amorphous Co88B12 was studied in r2SCAN (remark: a learned potential made the glass), where its phonon heat capacity C_v(500 K) in the harmonic approximation equals 0.447 J/g·K and its phonon heat capacity C_v(600 K) in the harmonic approximation equals 0.454 J/g·K.